formula	symmetry	system	theory	remark	result
clean tungsten (110) surface	-	reaction HfCp(NMe2)3 → C11H22HfN3* + H* (by C-H scission; HfCp(NMe2)3 = (cyclopentadienyl)tris(dimethylamido)hafnium) at a full inhibitor layer of iodoethane (bound by EtI → C2H4* + I* + ½ H2; 2.7 per nm²), less one molecule per cell,, in-plane cell area 1.48 nm²	rev-vdW-DF2//r2SCAN+rVV10	not checked against measurements; the inhibitors move aside, over an unknown barrier; the reference layer relaxed to a lower form	final-state energy with products adsorbed, relative to reactants at infinite separation -1.62 eV
Si	-	Pt at a substitutional site paired with a H interstitial, charge 0, Cs symmetry, local vibrational mode: the 2nd highest of 3, a bend or wag of H across its bond to Pt	RPBE at r2SCAN's lattice	-	harmonic mode frequency ω (64-site supercell, Brillouin zone sampled at one point) 562 1/cm
vacancy-compensated Al-doped Pca2₁ Hf0.5Zr0.5O2, Al on 6.25% of cation sites and vacancies on 1.56% of O sites	-	epitaxially strained to the (111) plane of the polar phase at -2% biaxial strain, in its own lowest-energy orientation, single Hf15Zr15Al2O63 SQS	HSE06 on r2SCAN+rVV10 geometries	not checked against measurements; the polar phase is strongly distorted; the best-oriented polar phase is strongly distorted	energy difference from the polar Pca2_1 film, E − E_film(Pca2_1) 0.0 meV per formula unit
Hf0.5Zr0.5O2 (polar orthorhombic, No. 29) doped with Ba and Ta on 6.25% and 12.5% of the cation sites respectively	-	relaxed lattice parameters and positions (zero stress), one Hf13Zr13Ta4Ba2O64 SQS, no configurational averaging	DFT-r2SCAN	-	⟨ε^S⟩, static relative permittivity 26.8; long-axis (a) static dielectric constant, strain-clamped 23.3; εb at fixed strain (static) 29.7; static relative permittivity εr along the polar c-axis at constant strain 27.5
amorphous In-Ga oxide (In:Ga = 1:2)	-	O atom (bonded to 2 In and 2 Ga; 2.97 Å from the defect) at an O vacancy holding one H (charge +1; as H on metal; the missing O was bonded to 1 In and 3 Ga; nearest metals Ga at 2.1 Å, Ga at 2.1 Å, In at 2.2 Å, Ga at 2.4 Å and Ga at 3.2 Å)	DFT-r2SCAN	such values missed their lab check; a learned potential made the glass	¹⁷O NMR quadrupolar coupling parameter C_Q 3.77 MHz; EFG tensor asymmetry 0.54
amorphous InGaZnO4 (cooled at 270 K/ps)	-	O atom (bonded to 1 Ga and 2 Zn; to 1 In, 1 Ga and 2 Zn without the defect; 2.52 Å from the defect) at an O vacancy (charge +2; the missing O was bonded to 1 Ga and 2 Zn; nearest metals Zn at 2.2 Å, Zn at 2.4 Å, Ga at 2.5 Å, Ga at 2.7 Å and Ga at 2.7 Å)	LAK on r2SCAN geometries	such values missed their lab check; a learned potential made the glass; includes a lasting rearrangement of the glass; the sign means little, as η is near 1	¹⁷O NMR quadrupolar coupling parameter C_Q -4.01 MHz
borophosphosilicate glass (BPSG) with 3 B and 2 P atoms per 14 Si atoms (Si28B6P4O75 cell)	-	reaction Si-O + H2O → Si-OH + H-O of one molecule with one Si-O bond, lowest located in a site search for this bond type	PBE0-D3(BJ) on r2SCAN+rVV10 geometries	the same calculation in r2SCAN+rVV10 missed its lab check on reaction energies; the glass is a bond-switching model	energy of the product minus that of the free molecule plus the empty glass -0.68 eV
tetragonal Al3V intermetallic	I4/mmm, tetragonal	native Al interstitial, tetragonal D0_22-ordered, space group I4/mmm (No. 139)	DFT-r2SCAN	a host atom left its site as it relaxed	defect relaxation volume (256-site supercell) 25.1 Å³; separation between the defect atom and its nearest Al neighbour 2.24 Å
the reaction Ru(chd)(CO)3* → Ru(cyclo[CH2CHCHCHCHCH])(CO)3* + H* on Ru(0001) precovered with 7.5 CO per nm²	-	1.59 nm² cell, chd: 1,3-cyclohexadiene	r2SCAN+rVV10//rev-vdW-DF2	the same calculation in rev-vdW-DF2 missed its lab check on clean surfaces' barriers; the barrier may be too high, as the path starts above the reactants' lowest state; it binds differently on the clean surface; the clean surface's cell may differ in width	ETS(covered) − ETS(clean), both relative to the gas phase 1.48 eV
freestanding HfO2 membrane with (001) faces and 6 cation layers, derived from the polar oIII polymorph (Pca2_1)	-	Ps along c, 1 × (NH2⁻ on the + face, H⁺ on the − face) adsorbed per cell of area 26 Å²	HSE06 on r2SCAN+rVV10 geometries	not checked against measurements; sensitive to the arrangement of H; the k-mesh can miss a band edge	IE (positive polar face) 5.88 eV; ionization energy of the negative polar surface 7.15 eV; electron affinity χ of the positively poled surface 1.17 eV; electron affinity χ of the negatively poled surface 2.44 eV; calculated energy band gap (counting any surface states) 4.7 eV
non-crystalline In–Ga–Zn oxide with [In]:[Ga]:[Zn] = 1:1:2	-	In atom (bonded to 6 O; 3.89 Å from the defect) at an O vacancy (charge 0; the missing O was bonded to 2 In and 2 Zn; nearest metals Zn at 1.7 Å, In at 2.0 Å, In at 2.1 Å, Zn at 2.4 Å and In at 3.2 Å)	HSE06 on r2SCAN geometries	such values missed their lab check, which had only other elements; a learned potential made the glass	nuclear quadrupole interaction constant C_Q(¹¹⁵In) 230 MHz
OH-terminated amorphous SiO2 (4.1 OH nm⁻²)	-	band of the O-H stretch of hydrogen-bonded OH bonded to Si (the higher in wavenumber of 2 such; one mode per cell) at the reacting site before the step O-H* + SiMe2(NMe2)2 → O-SiMe(NMe2)2* + CH4, 1.5 nm² per periodic cell	r2SCAN+rVV10	not checked against measurements; one small patch, and a learned potential made the glass	surface-normal component of the infrared intensity per cell 12 km/mol
amorphous Ga-Zn-O with Ga:Zn = 1:1	-	O atom (bonded to 3 Ga at 1.83 to 2.00 Å), sample 2, generated by quenching, no defect introduced	HSE06 on r2SCAN geometries	such values missed their lab check; a learned potential made the glass	¹⁷O NMR quadrupolar coupling parameter C_Q -2.71 MHz
the reaction Ir(PF3)* → Ir* + PF3* on Ir(111)	-	-	harmonic transition-state theory on rev-vdW-DF2	this method missed its lab check on barriers	log₁₀ of the forward rate constant kf (s⁻¹) at 200 °C 6.2; log₁₀ of the forward rate constant kf (s⁻¹) at 300 °C 7.3; log₁₀ of the forward rate constant kf (s⁻¹) at 400 °C 8.0; log10 of the reverse rate coefficient in s⁻¹ per surface site at 300 °C, for unit coverages of the reacting species 7.3
SiI⁻ + F dissociation channel of isolated SiFI⁻	-	-	ωB97M-V//ωB97X-D3(BJ)	not checked against measurements	fragmentation energy at 0 K 5.88 eV
RuCp2 adsorbed on bare Al(111)	-	coverage 0.91 per nm², intact	r2SCAN+rVV10	-	smallest interatomic distance between non-bonded adsorbate C and surface Al atoms 3.42 Å